α-cristobalite SiO2(101) with 2.4 OSiMe3 and 2.4 OH per nm², surface O atom (bonded to Si, and to Si of the adsorbate; 3.3 Å below the adsorbate-free surface's top heavy atom) beside the adsorbed product of the step O-H* + SiMe3(NMe2) → O-SiMe3* + HNMe2, coverage 0.61 per nm² by PBEsol ΔSCF on r²SCAN+rVV10 geometries (remark: its lab check passed, but had no case like this; one of several forms of this termination; the product may have lower forms) -> O 1s BE (vs. E$_{vac}$ of the adsorbate-free surface, one-point calibration to experiment) 536.64 eV, ΔBE(O 1s) vs. the substrate peak -0.59 eV
InGaZnO$_{4}$ in the amorphous phase, O atom (bonded to 1 Ga and 2 Zn; 2.55 Å from the defect) at interstitial H (charge -1; as H on metal; nearest metals Zn at 1.7 Å, Zn at 1.7 Å, Zn at 2.6 Å, Zn at 2.8 Å and Zn at 3.3 Å) by LAK on r²SCAN geometries (remark: such values missed their lab check; a learned potential made the glass; usually not the lowest form at this charge; includes a lasting rearrangement of the glass) -> ¹⁷O QCC (C_Q) 5.57 MHz